DFT results

Within TASK, V_O with 2 N substituting for 2 adjacent O, near the amorphous Al2O3/amorphous InGa3Zn2O8 interface (z = 0.3 Å into amorphous InGa3Zn2O8, with z = 0 at interface 1) (remark: one site in one model; a metastable level in HSE06; the same calculation in HSE06 missed its lab check) is found to have a Fermi level above the amorphous InGa3Zn2O8 VBM at which charge states +1 and 0 have equal formation energy of 1.09 eV and a Fermi level above the amorphous InGa3Zn2O8 VBM at which charge states -1 and -2 have equal formation energy of 2.34 eV. Within TASK, V_Ga close to the interface of amorphous HfO2 deposited on amorphous InGa3Zn2O8 (z = 3.0 Å into amorphous InGa3Zn2O8, with z = 0 at interface 1) (remark: one site in one model; includes a wider rearrangement of the stack; the same calculation in HSE06 missed its lab check) is found to have a Fermi level above the amorphous InGa3Zn2O8 VBM at which charge states 0 and -3 have equal formation energy of 1.30 eV.